Cs2SnPbI6 (P4/m)
functional: HSE06+D3(BJ)
remark: doubtful: it includes the strain energy of another functional's geometry
energy of mixing ΔE_mix (reference states: CsSnI3 and CsPbI3, both in space group P4/mbm): -0.606 meV atom⁻¹